Q: What does r2SCAN give for Cu₃Cs₂Se₄ (No. 69)?
A: The computed band gap is 0.2 eV.

Task: estimate the HSE06 result for Al₂DyLaO₆ (No. 155) (remark: 4f levels left out).
Answer: computed band gap 6.2 eV